DFT results

crystal & symmetry & case & functional & remark & result \\
\hline
InHf2C MAX phase & - & r2SCAN-optimized geometry & HSE06 + Boltzmann transport with a constant relaxation time & the same calculation in r2SCAN missed its lab check on Hall coefficients for a constant mean free path; the mean Hall coefficient's sign depends on the scattering that is assumed; so anisotropic that a polycrystal's value can lie far from the mean & ordinary low-field Hall coefficient R_H for B ∥ a at 295 K (negative for electrons) -4.92 ×10⁻¹⁰ m³/C; low-field ordinary Hall coefficient R_H at 295 K for B ∥ c 1.87 ×10⁻¹⁰ m³/C; ordinary Hall coefficient R_0 in the weak-field limit at 295 K, averaged over directions (negative for electron-like carriers) -2.66 ×10⁻¹⁰ m³/C \\
Sn2Cu2Ca & C2/m & crystal structure from r²SCAN, cell edges b, c, a in order of increasing length & LAK + Boltzmann transport with a constant relaxation time & the same calculation in r2SCAN missed its lab check on Hall coefficients for a constant mean free path & ordinary Hall coefficient R_0 in the weak-field limit at 295 K, averaged over directions (negative for electron-like carriers) 1.61 ×10⁻¹⁰ m³/C \\
Y3Rh2Si3 & Cmcm & r2SCAN structure, axes a < b < c & r2SCAN + Boltzmann transport with a constant relaxation time & this method missed its lab check on Hall coefficients for a constant mean free path; the mean Hall coefficient's sign depends on the scattering that is assumed & ordinary low-field Hall coefficient R_H for B ∥ a at 295 K (negative for electrons) 1.50 ×10⁻¹⁰ m³/C; low-field Hall coefficient R_0 for H ∥ b at T = 295 K 0.882 ×10⁻¹⁰ m³/C; low-field ordinary Hall coefficient R_H at 295 K for B ∥ c 3.72 ×10⁻¹⁰ m³/C; ordinary Hall coefficient R_0 in the weak-field limit at 295 K, averaged over directions (negative for electron-like carriers) 2.03 ×10⁻¹⁰ m³/C \\
Pt3Y5 & P63/mcm & r2SCAN-optimized geometry & HSE06 + Boltzmann transport with a constant mean free path & the same calculation in r2SCAN missed its lab check; the mean Hall coefficient's sign depends on the scattering that is assumed; so anisotropic that a polycrystal's value can lie far from the mean & ordinary low-field Hall coefficient R_H for B ∥ a at 295 K (negative for electrons) 0.066 ×10⁻¹⁰ m³/C; low-field ordinary Hall coefficient R_H at 295 K for B ∥ c 4.88 ×10⁻¹⁰ m³/C; ordinary Hall coefficient R_0 in the weak-field limit at 295 K, averaged over directions (negative for electron-like carriers) 1.67 ×10⁻¹⁰ m³/C \\
Ga2NiCa & Cmcm & r2SCAN-optimized geometry with lattice parameters a < c < b & HSE06 + Boltzmann transport with a constant mean free path & the same calculation in r2SCAN missed its lab check & ordinary low-field Hall coefficient R_H for B ∥ a at 295 K (negative for electrons) -0.333 ×10⁻¹⁰ m³/C; low-field Hall coefficient R_0 for H ∥ b at T = 295 K 2.83 ×10⁻¹⁰ m³/C; low-field ordinary Hall coefficient R_H at 295 K for B ∥ c -1.05 ×10⁻¹⁰ m³/C; ordinary Hall coefficient R_0 in the weak-field limit at 295 K, averaged over directions (negative for electron-like carriers) 0.479 ×10⁻¹⁰ m³/C \\
SnCuLa & P63/mmc & r2SCAN-optimized geometry & PBEsol + Boltzmann transport with a constant mean free path & the same calculation in r2SCAN missed its lab check; the mean Hall coefficient's sign depends on the scattering that is assumed; so anisotropic that a polycrystal's value can lie far from the mean & ordinary low-field Hall coefficient R_H for B ∥ a at 295 K (negative for electrons) -5.55 ×10⁻¹⁰ m³/C; low-field ordinary Hall coefficient R_H at 295 K for B ∥ c -1.58 ×10⁻¹⁰ m³/C; ordinary Hall coefficient R_0 in the weak-field limit at 295 K, averaged over directions (negative for electron-like carriers) -4.23 ×10⁻¹⁰ m³/C \\
Ga12PtY4 & Im-3m & r2SCAN-optimized geometry & PBEsol + Boltzmann transport with a constant mean free path & the same calculation in r2SCAN missed its lab check & ordinary R_H at 295 K (low-field limit, negative if electron-like) 4.97 ×10⁻¹⁰ m³/C \\
YNiGa4 & Cmcm & r2SCAN structure, axes a < c < b & PBEsol + Boltzmann transport with a constant mean free path & the same calculation in r2SCAN missed its lab check & ordinary low-field Hall coefficient R_H for B ∥ a at 295 K (negative for electrons) 0.427 ×10⁻¹⁰ m³/C; low-field Hall coefficient R_0 for H ∥ b at T = 295 K 3.00 ×10⁻¹⁰ m³/C; low-field ordinary Hall coefficient R_H at 295 K for B ∥ c 3.12 ×10⁻¹⁰ m³/C; ordinary Hall coefficient R_0 in the weak-field limit at 295 K, averaged over directions (negative for electron-like carriers) 2.18 ×10⁻¹⁰ m³/C \\
CrBa3N3 & P63/m & r2SCAN-optimized geometry & PBEsol + Boltzmann transport with a constant relaxation time & the same calculation in r2SCAN missed its lab check on Hall coefficients for a constant mean free path; the structure isn't fully relaxed; a component's sign depends on the scattering that is assumed; so anisotropic that a polycrystal's value can lie far from the mean; numerically unsure, as it hardly conducts in one direction & ordinary low-field Hall coefficient R_H for B ∥ a at 295 K (negative for electrons) 12.0 ×10⁻¹⁰ m³/C; low-field ordinary Hall coefficient R_H at 295 K for B ∥ c 537 ×10⁻¹⁰ m³/C; ordinary Hall coefficient R_0 in the weak-field limit at 295 K, averaged over directions (negative for electron-like carriers) 187 ×10⁻¹⁰ m³/C \\
TiP2 & Pnma & r2SCAN-relaxed structure, b < a < c & LAK + Boltzmann transport with a constant relaxation time & the same calculation in r2SCAN missed its lab check on Hall coefficients for a constant mean free path; so anisotropic that a polycrystal's value can lie far from the mean & ordinary low-field Hall coefficient R_H for B ∥ a at 295 K (negative for electrons) 7.86 ×10⁻¹⁰ m³/C; low-field Hall coefficient R_0 for H ∥ b at T = 295 K -21.3 ×10⁻¹⁰ m³/C; low-field ordinary Hall coefficient R_H at 295 K for B ∥ c -8.58 ×10⁻¹⁰ m³/C; ordinary Hall coefficient R_0 in the weak-field limit at 295 K, averaged over directions (negative for electron-like carriers) -7.34 ×10⁻¹⁰ m³/C \\
CuAu-type BiNa & - & r2SCAN-optimized geometry & PBEsol + Boltzmann transport with a constant relaxation time & the same calculation in r2SCAN missed its lab check on Hall coefficients for a constant mean free path; without dispersion, so weakly bound layers or chains may lie too far apart; the lattice has imaginary phonons at 295 K in one or more functionals; a component's sign depends on the scattering that is assumed; so anisotropic that a polycrystal's value can lie far from the mean & ordinary low-field Hall coefficient R_H for B ∥ a at 295 K (negative for electrons) 1.24 ×10⁻¹⁰ m³/C; low-field ordinary Hall coefficient R_H at 295 K for B ∥ c -0.182 ×10⁻¹⁰ m³/C; ordinary Hall coefficient R_0 in the weak-field limit at 295 K, averaged over directions (negative for electron-like carriers) 0.768 ×10⁻¹⁰ m³/C \\
LiGe & I41/amd & r2SCAN-optimized geometry & r2SCAN + SOC + Boltzmann transport with a constant relaxation time & the same calculation in r2SCAN missed its lab check on Hall coefficients for a constant mean free path & ordinary low-field Hall coefficient R_H for B ∥ a at 295 K (negative for electrons) 7.34 ×10⁻¹⁰ m³/C; low-field ordinary Hall coefficient R_H at 295 K for B ∥ c 2.25 ×10⁻¹⁰ m³/C; ordinary Hall coefficient R_0 in the weak-field limit at 295 K, averaged over directions (negative for electron-like carriers) 5.64 ×10⁻¹⁰ m³/C \\